Simulation summary

| Crystal | Symmetry | Case | Theory | Remark | Result |
|---|---|---|---|---|---|
| HfV2O6 | C2/m | - | DFT-r2SCAN | - | hole effective mass (harmonic mean over directions) 2.977 m_0; largest local magnetic moment (spin contribution) 0.798 μ_B |
| LaTaN2O | Pmc21 | - | DFT-r2SCAN | doubtful | hole effective mass (harmonic mean over directions) 1.421 m_0 |
| strontium tin oxide (Sr₂Sn₃O₈) | C2/m | - | DFT-PBEsol | doubtful | hole effective mass (harmonic mean over directions) 4.961 m_0 |
| AsAuO₄ | C2/c | - | N12 | doubtful: it relaxed to a cell whose proportions differ from the given one's by over 8% | hole effective mass (harmonic mean over directions) 2.261 m_0; G_H 13.78 GPa; E_Hill 35.21 GPa; polycrystalline Poisson's ratio ν (Hill average) 0.278; longitudinal wave speed c_L in a polycrystal 2.800 km s⁻¹; polycrystalline shear wave velocity 1.553 km s⁻¹ |
| Sc2S2BrI | Pmm2 | sheet, 1 layer | rVV10 | - | hole effective mass (harmonic mean over directions) 0.359 m_0 |
| Ag₂S₃Si | Cmc2₁ | - | LMBJ | - | hole effective mass (harmonic mean over directions) 1.117 m_0 |
| Cd₄HgS₄Te | Imm2 | - | DFT-r2SCAN | doubtful | hole effective mass (harmonic mean over directions) 0.278 m_0 |
| Be2SiGePSbAs2 | P1 | - | DFT-r2SCAN | doubtful: the gap is so narrow that the bands may be inverted | hole effective mass (harmonic mean over directions) 0.229 m_0 |
| potassium hexafluoroarsenate(V) | C2/m | - | r2SCAN+D4 | doubtful | hole effective mass (harmonic mean over directions) 6.523 m_0 |
| copper zinc gallium sulfide (CuZnGaS₃) | Cm | - | HSEsol | - | hole effective mass (harmonic mean over directions) 0.477 m_0; G_H 37.18 GPa; E_Hill 97.30 GPa; frequency of the highest optical mode at Γ in the computed cell 396.6 1/cm; polycrystalline Poisson's ratio ν (Hill average) 0.309; longitudinal wave speed c_L in a polycrystal 5.545 km s⁻¹ |
| α-anhydrous magnesium chloride | R-3m | two-dimensional crystal, 4-layer slab | rev-vdW-DF2 | - | hole effective mass (harmonic mean over directions) 7.208 m_0 |
| Sr6Te3S2Se | C2 | - | DFT-r2SCAN | - | hole effective mass (harmonic mean over directions) 0.473 m_0; formation energy referenced to the C2/m phases of Sr₆S₅Se and Sr₆Te₅Se 38.40 meV/atom |
| Al₂SSi | I-42d | - | SCAN+rVV10 | - | hole effective mass (harmonic mean over directions) 0.598 m_0 |
| GePb₄Se₅ | I4 | - | DFT-PBEsol | - | hole effective mass (harmonic mean over directions) 0.311 m_0; G_H 24.55 GPa; E_Hill 63.28 GPa; C11 121.7 GPa; C12 25.95 GPa |
| Ga2AlP2Sb | Imm2 | - | DFT-PBEsol | doubtful | hole effective mass (harmonic mean over directions) 0.183 m_0 |
| cesium potassium gold arsenide (Cs₃K₂AuAs₂) | R-3m | - | r2SCAN+SOC | - | hole effective mass (harmonic mean over directions) 0.984 m_0 |